Calculated properties

Q: What does r²SCAN give for indium phosphide (100) with an YIn3 overlayer?
A: The interfacial energy γ is 0.20 J m⁻².

Task: estimate the HSE06 + SOC result for the CdS0.6875Te0.3125/AlAs0.125Sb0.875 interface on InAs(110) (remark: this method failed a lab check: barrier for electrons).
Answer: conduction band offset of the second layer with respect to the first layer 1.116 eV

Task: estimate the r2SCAN+rVV10 with dielectric-dependent hybrid r2SCAN band edges result for F-43m ZnTe(110) on P-4m2 CdZnTe2(100) [zincblende (110)], fit 2 (remark: not checked against measurements).
Answer: valence band offset of the film with respect to the substrate -0.01 eV and conduction band offset of the film with respect to the substrate 0.48 eV

Q: What does r²SCAN give for H-terminated diamond(110) with a VNi3 overlayer?
A: The interfacial energy γ is 1.83 J m⁻².

Task: estimate the r2SCAN+rVV10 result for tetragonal Ba2ZnN2(110) with a rhombohedral alumina(01-12) overlayer.
Answer: work per unit area to separate the interface into two free surfaces 1.20 J m⁻², shortest nearest-neighbour distance across the interface 1.91 Å and interface dipole Δ 1.93 eV

Q: What does r2SCAN+rVV10 give for orthorhombic Ag2BaSnS4(010) with an orthorhombic ruthenium diboride (100) overlayer (remark: this method failed a lab check: work of separation)?
A: The work per unit area to separate the interface into two free surfaces is 1.42 J m⁻².

Q: What does r²SCAN give for gallium antimonide (110) with a strontium overlayer?
A: The interfacial energy γ is -2.63 J m⁻².

Task: estimate the r2SCAN with HSE06 band edges result for silicon(100) with an Ir2Si overlayer, with Ge segregated at the interface (remark: this method failed its lab check).
Answer: Schottky barrier to the conduction band 0.67 eV and Schottky barrier to the valence band 0.45 eV

Q: What does r2SCAN+rVV10 give for monoclinic scandium tantalate (110) with a rock-salt lithium iodide (110) overlayer?
A: The work per unit area to separate the interface into two free surfaces is 0.59 J m⁻², the shortest nearest-neighbour distance across the interface is 1.87 Å and the interface dipole Δ is 0.45 eV.

Q: What does r2SCAN+rVV10 give for monoclinic gallium(III) selenide (010) with an orthorhombic titanium monosilicide (001) overlayer (remark: this method failed a lab check: work of separation)?
A: The work per unit area to separate the interface into two free surfaces is 1.13 J m⁻².

Q: What does r2SCAN with HSE06 band edges give for SiGe(110) with a zirconium dodecaboride overlayer (remark: this method failed its lab check)?
A: The Schottky barrier to the conduction band is 0.71 eV and the Schottky barrier to the valence band is 0.32 eV.

Q: What does r2SCAN with HSE06 band edges give for indium phosphide (100) with a zirconium overlayer (remark: this method failed a lab check: a barrier's change between two contacts on one III–V crystal; this method failed a lab check: a barrier's change between two nitrides or other such compounds on Si or Ge)?
A: The Schottky barrier to the conduction band is 0.32 eV and the Schottky barrier to the valence band is 1.02 eV.

Task: estimate the r2SCAN+rVV10 result for 1L molybdenum diselenide with a monoclinic ScAl3N4(010) overlayer (remark: an idealized interface; this method failed its lab check).
Answer: inverse interfacial capacitance density in the static limit 3.6 m²/F and excess equivalent oxide thickness Δteq with ions relaxed in the field 1.2 Å

Q: What does r2SCAN+rVV10 give for aluminum(111) on top of Fe2P-type palladium silicide (10−11)?
A: The vertical distance across the interface is 1.63 Å.

Q: What does r2SCAN+rVV10 give for TiN(001) on TiC(110) (rock salt structure)?
A: The vertical distance across the interface is 2.14 Å.

Task: estimate the dielectric-dependent PBE0 result for amorphous Nb0.7Si0.3O1.71N0.43 on GaN (remark: a learned potential made the glass).
Answer: calculated electronic band gap of the insulating layer 4.496 eV